Calculated properties

PBEsol ΔSCF on r2SCAN geometries gives a pair made of interstitial oxygen and interstitial oxygen in beta-Ga2O3 (space group C2/m, #12) (charge +2, on the O site with 3 Ga at 1.84 to 1.94 Å, atom: O with 2 O at 1.42 to 1.44 Å, part of the defect) (remark: such values missed their lab check; less sure, as charge may have moved towards the hole) an O 1s core-level shift with respect to the site-averaged pristine bulk value of 5.19 eV.

B2GP-PLYP-D3(BJ)//ωB97X-D3(BJ) gives gaseous ZrCl(OH) (name: chloro(hydroxo)zirconium) (remark: not checked against measurements; a ground state's spin is unsure; not a one-electron transition, so may not be a spectrum's first strong band) an ionisation energy (vertical) of 6.96 eV.

r2SCAN+rVV10//rev-vdW-DF2 predicts that the molybdenum adatom on Mo(321) with preadsorbed carbon at an areal density of 7.2 C atoms/nm² (cell cross-section 1.11 nm^2) (remark: the same calculation in rev-vdW-DF2 missed its lab check on clean surfaces; the surface itself rearranges) has a formation energy with respect to Mo(s) of -0.82 eV and a weakening of adsorption relative to the clean surface (positive if weaker) of -1.40 eV.

r2SCAN-D4//ωB97X-D3(BJ) gives bond scission in a free Rh(NH2)(OAc)2 molecule to form Rh(OAc)2 and NH2 (remark: not checked against measurements) a dissociation energy at 0 K of 2.07 eV.

r2SCAN+rVV10 gives Hf0.5Zr0.5O2 in the tetragonal P42/nmc structure with Er replacing 6.25% of the cations, charge-balanced by vacancies on 1.56% of the O sites (epitaxially strained to the (001) plane of the polar phase at -2% biaxial strain, in its own lowest-energy orientation, single Hf15Zr15Er2O63 SQS) (remark: not checked against measurements) a shortest cell edge in the pseudocubic setting of 4.953 angstrom, a length of the middle pseudocubic axis of 5.125 angstrom and a longest pseudocubic lattice parameter of 5.155 angstrom.

DFT (r2SCAN) gives substitutional Cu on Ru sites at the RuAl(110)/3C-SiC(111) interface (Si-terminated SiC) (substituting on the most compressed Ru site, one solute atom per 1.64 nm², matched at 13:20 surface cells, rotated by 16.1°, SiC strained by 0.8% and -1.3%) (remark: not checked against measurements; an idealized interface, with no sites tried inside the SiC; the host has moments that may be an artifact) an E_seg vs. substitutional solute in bulk RuAl (E_seg < 0: segregation favored) of 0.12 eV.

rev-vdW-DF2 predicts that CH2CCH* dissociation to CHCCH* + H* at the (110) surface of tungsten (remark: not checked against measurements) has a surface reaction energy ΔE, each adsorbate in its own cell of -0.21 eV.

r2SCAN ΔSCF on HSE06 geometries gives an N atom (bonded to 1 Al at 1.91 Å and 3 Ga at 1.95 to 1.96 Å; 3.9 Å from the defect's centre; 3.5 Å into the Al0.25Ga0.75N from the interface at the Ga face (0001) of GaN) at interstitial H (charge -1; 2.3 Å into the Al0.25Ga0.75N from the interface at the Ga face (0001) of GaN) in a stack of pseudomorphic Al0.25Ga0.75N on GaN(0001) (remark: atoms' shifts narrowly missed their lab check; one small model of the interface; the alloy is an ordered stand-in) an EB(N 1s, with defect) − EB(N 1s, same atom without defect) of -0.28 eV.